crystal, space group, theory, permittivity at 633 nm (ε1), permittivity at 633 nm (ε2)
rubidium silver fluoride (RbAgF3), I4/mcm, r²SCAN, -1.7, 0.98